{"compound": "Tl₃La₂CeTe₆", "space_group": "C2/m, #12", "method": "r2SCAN+rVV10", "occupied Te 5p band center relative to the valence band maximum [eV]": -2.11}
{"compound": "Fr₂PbBr₂Cl₂", "space_group": "I4/mmm, #139", "method": "r2SCAN+rVV10", "occupied Cl 3p band center relative to the valence band maximum [eV]": -2.77}